DFT results

formula & space group & case & functional & result \\
\hline
In4CdSb4S & R3m, #160 & - & PBEsol & formation energy -0.15 eV/atom \\
In5P2As3 & Cm, #8 & external pressure of 3 GPa & HSE06 & lattice constant a 13.93 Å; lattice constant b 4.201 Å; lattice constant c 10.28 Å; density 5.463 g/cm³; mean distance to the nearest neighbour 2.547 Å; shortest distance from In to its first shell of neighbours 2.524 Å \\